Computed values

When the molybdenum tungsten oxide MoWO6 in P4/mmm, tetragonal is calculated with PET-OMat-S (machine-learned potential), the cell volume per atom is 14 Å³/atom. When Sn3GeO4 in Cm, monoclinic is calculated with HSE06@PBE, the theoretical energy band gap is 2.3 eV. We ran PBEsol on the iron cobalt boride FeCoB in Ima2, orthorhombic ((001)-plane biaxial strain: -1.5%) and found that its spin polarization near the Fermi level is -23.64 %, its maximum site-projected spin moment is 1.889 μ_B, its strain energy Es is 5.758 meV atom⁻¹ and its average in-plane stress (tensile positive) is -7.127 GPa. We ran PBEsol on Ga2NP in P3m1, trigonal (remark: without LO-TO splitting) and found that its highest phonon wavenumber at q = 0 (without LO–TO splitting) is 562 cm⁻¹. When ZrSi4GeN8 in I-4 is calculated with HSE06@PBE, the theoretical direct gap Eg,dir is 3.820 eV. We ran revTPSS on hcp Co and found that its net spin moment is 1.6 μB per atom. Experiment gives it a saturation moment per atom of 1.72 μB (from saturation magnetisation). When MgCdSSe in P3m1, trigonal is calculated with PBE, the hole effective mass mh* harmonically averaged over directions is 0.512 m_0. We ran PBE on Ga2Al5P2As5 in R3m (-4.5% uniaxial strain along [1-100], other dimensions held) and found that its hole effective mass mh* harmonically averaged over directions is 0.226 m_0, its strain energy Es is 20.50 meV atom⁻¹ and its uniaxial stress (+ tensile, − compressive) is -6.507 GPa.